{"compound": "aqueous cleavage of the Si-O bond of Si(OH)3-OCH3 (a cluster model of deposited SiO2) by HF2⁻", "system": "3 further explicit waters, etchant at 1 mol/L, associative path", "method": "LC-ωPBE-D3(BJ)/SMD//B3LYP-D4", "remark": "this method missed its lab check", "Gibbs free energy of the product complex relative to the separated reactants at 25 °C [kJ/mol]": 3.7}
{"compound": "monoclinic ZrO2", "space_group": "P21/c", "system": "Os on Zr's site, net spin 0 μB at charge -2 and 1 μB at charge -3, in a metastable form at charge -2", "method": "r2SCAN meta-GGA", "remark": "a lower electronic state was found; one charge is never the lowest (negative U); this method missed its lab check", "trap level Et − Ev (2−/3−) [eV]": 2.77, "trap depth Ec − Et (2−/3−) [eV]": 1.39}
{"compound": "m-hafnia", "system": "Ti substituting for Hf, in its lowest form at each charge", "method": "HSEsol", "remark": "not checked against measurements", "lowest eigenvalue of the elastic dipole tensor in charge state 0 (positive for lattice expansion) [eV]": -10.2, "median of the three elastic dipole tensor eigenvalues for the defect with charge 0 (positive when the crystal tends to expand) [eV]": -7.1, "highest principal component of the elastic dipole tensor, P_max (charge state 0, positive for expansion of the host) [eV]": -5.3}
{"compound": "gas-phase reaction Sr(C5Me5)2 → Sr(C5Me5) + C5Me5", "method": "PBE0-D3(BJ)", "shortest Sr-C separation between the reactant's central atom and its leaving ligand [angstrom]": 2.749, "longest Sr-C(leaving ligand) distance in the reactant geometry [angstrom]": 2.753, "total Mayer-Wiberg bond order to the leaving ligand": 0.31, "total Bader charge of the departing ligand in the reactant complex [e]": -0.74, "electronic dissociation energy to unrelaxed fragments [kJ/mol]": 345}
{"compound": "the gas-phase ion-pair formation e⁻ + Al(OH)2 → Al(OH)⁺ + OH⁻ + e⁻", "method": "ωB97M-V//ωB97X-D3(BJ)", "remark": "not checked against measurements", "reaction threshold energy from thermochemistry at 0 K [eV]": 10.52}
{"compound": "ligand-exchange equilibrium [NbO(OH)4(H2O)]⁻ + H2O2 ⇌ [NbO(O2)(OH)2(H2O)2]⁻ + H2O in water", "system": "ligand, in any protonation state: peroxide", "method": "r²SCAN-D4/SMD//B3LYP-D4 with 12 explicit outer waters", "remark": "not checked against measurements, and ωB97M-V/SMD's mean absolute error on binding constants is 1.8 log units", "log10(Keq) at T = 25 °C": 8.3}
{"compound": "an O vacancy near the interface of amorphous Al2O3 on amorphous SiO2", "system": "1.2 Å into the amorphous Al2O3 from interface 1, total charge 0, reaction: the O vacancy + H2 → 2 H on its cations", "method": "RPBE", "remark": "one path at one site in one model; not checked against measurements", "Ea (forward) [eV]": 0.47, "reverse barrier [eV]": 2.66, "reaction energy, ΔE [eV]": -2.19}
{"compound": "zincblende gallium antimonide", "system": "interstitial Cu", "method": "r²SCAN+rVV10 with HSE06 band edges", "remark": "a lower state may be missing; the guest may have taken a host atom's site", "lowest stable defect charge state [e]": -1}
{"compound": "clean Mo(110)", "system": "inhibitor layer of 1,3-diisopropylimidazol-2-ylidene (bound by IiPr → C9H15N2* + ½ H2), 1.54 nm² cell", "method": "rev-vdW-DF2//r²SCAN+rVV10", "remark": "r2SCAN+rVV10 missed its lab check on layers' densities and losses", "θ_sat, until sites run out or further molecules gain over 2.0 eV less than the first [molecules per nm²]": 2.0}
{"compound": "non-crystalline Al2O3 with 7.2 surface OH groups per square nanometer", "system": "2,2,6,6-tetramethyl-3,5-heptanedione (enol) adsorbed, 2.22 nm² cell, gas at 10 Pa", "method": "transition-state theory on rev-vdW-DF2//r²SCAN+rVV10", "remark": "not checked against measurements; one patch of a glass that a learned potential made; the slab has a lower form", "log10 θ_mol,eq (fractional, non-reactive) at 250 °C": -3.6}
{"compound": "gaseous BeCl2⁻", "system": "doublet, anion of: beryllium dichloride", "method": "ωB97X-D3(BJ)", "vibrational wavenumber in the harmonic approximation (mode 1 out of 3, lowest first) [cm^-1]": 192, "vibrational wavenumber in the harmonic approximation (mode 2 out of 3, lowest first) [cm^-1]": 503, "vibrational wavenumber in the harmonic approximation (mode 3 out of 3, lowest first) [cm^-1]": 709}
{"compound": "clean W(110)", "system": "Mo(C6H6)2 adsorbed on a full inhibitor layer of bis(dimethylamino)dimethylsilane (bound by SiMe2(NMe2)2 → SiC4H12N* + C2H6N*; 1.3 per nm²), less one molecule per cell,, 1.48 nm² cell", "method": "optB88-vdW//r²SCAN+rVV10", "remark": "not checked against measurements; a structure isn't fully relaxed", "non-dissociative adsorption energy (negative if bound) [eV]": -3.27}